LuScSe$_{8}$Ta$_{2}$ (Cm) | GGA-PBE | formation enthalpy -0.93 eV atom⁻¹
HfTa (I4$_{1}$/amd) | GGA-PBE | formation enthalpy 0.16 eV atom⁻¹
Al$_{2}$C$_{4}$Mo$_{3}$Ti$_{3}$ (P$\bar{3}$m1), 8 GPa | TPSS (remark: doubtful: the average over energy may be far from the value at the Fermi level itself, and can even change the other way) | density of states within about 0.4 eV of the Fermi energy 0.434 states/eV per atom
FK (Fm$\bar{3}$m), 10 GPa | r²SCAN | electron effective mass m* 0.52 m0